Computed values

Q: What does DFT (PBE) give for a hafnium-for-tungsten substitution in WMoN₂ (space group P-3m1) (site fraction 1/9)?
A: The density of states within about 0.4 eV of the Fermi energy is 0.431 states/eV per atom.

Task: estimate the revPBE result for TiNbAl₄ (space group Amm2) (remark: doubtful: it includes the strain energy of another functional's geometry).
Answer: formation energy from the elements -0.3 eV/atom